Calculated properties

AgSn₂ intermetallic in Fm-3m, #225, +1.6% biaxial strain in (111), no Poisson relaxation by HSEsol (remark: without LO-TO splitting) => highest phonon wavenumber at q = 0 (without LO–TO splitting) 116 1/cm
potassium indium chloride (KInCl₃) in R3, #146, +1% biaxial strain in (0001), no Poisson relaxation by r²SCAN (remark: without LO-TO splitting) => highest phonon wavenumber at q = 0 (without LO–TO splitting) 257 1/cm
Ge₂Hf₂SSe in P4mm, #99 by GGA-PBEsol (remark: without LO-TO splitting) => highest phonon wavenumber at q = 0 (without LO–TO splitting) 262 1/cm
Sb₃Se₂ in R-3m, #166, (0001) in-plane biaxial strain of -1.2% by LDA (remark: without LO-TO splitting) => highest phonon wavenumber at q = 0 (without LO–TO splitting) 179 1/cm
HgSeTeZn in P3m1, #156 by r²SCAN (remark: without LO-TO splitting) => highest phonon wavenumber at q = 0 (without LO–TO splitting) 214 1/cm
TiPd₇ intermetallic in Fm-3m, #225 by HSE (remark: without LO-TO splitting) => highest phonon wavenumber at q = 0 (without LO–TO splitting) 236 1/cm
AsInO₃ in Pna2₁, #33 by MACE-MPA-0 (machine-learned potential) (remark: without LO-TO splitting) => highest phonon wavenumber at q = 0 (without LO–TO splitting) 605 1/cm
Ta₃Ir₅ intermetallic in Amm2, #38, at a pressure of 6 GPa by GGA-PBEsol (remark: without LO-TO splitting) => highest phonon wavenumber at q = 0 (without LO–TO splitting) 222 1/cm
AlB₃P₃Sb in Cm, #8 by HSE (remark: without LO-TO splitting) => highest phonon wavenumber at q = 0 (without LO–TO splitting) 762 1/cm
La₂SSe₃Tl₂ in P3m1, #156 by GGA-PBEsol (remark: without LO-TO splitting) => highest phonon wavenumber at q = 0 (without LO–TO splitting) 226 1/cm
barium scandium oxide (Ba₂Sc₂O₅) in P4/mmm, #123 by LDA (remark: without LO-TO splitting) => highest phonon wavenumber at q = 0 (without LO–TO splitting) 769 1/cm
scandium yttrium nitride (Sc₃Y₂N₅) in Immm, #71 by r²SCAN (remark: without LO-TO splitting) => highest phonon wavenumber at q = 0 (without LO–TO splitting) 628 1/cm
Hg₄LaCd intermetallic in P4/mmm, #123, with the lattice vectors of Mg₄LaCd by r²SCAN (remark: without LO-TO splitting) => highest phonon wavenumber at q = 0 (without LO–TO splitting) 104 1/cm
Mg2CdZnO4 in I-42m by r²SCAN (remark: without LO-TO splitting) => highest phonon wavenumber at q = 0 (without LO–TO splitting) 532 1/cm
GaAlSSe2 in Cc by r²SCAN (remark: without LO-TO splitting) => highest phonon wavenumber at q = 0 (without LO–TO splitting) 480 1/cm
Au₄Ba₂Cd₂CuZn in C222, #21, with the lattice vectors of Ba₂Cd₂Au₄ZnAg by r²SCAN (remark: without LO-TO splitting) => highest phonon wavenumber at q = 0 (without LO–TO splitting) 131 1/cm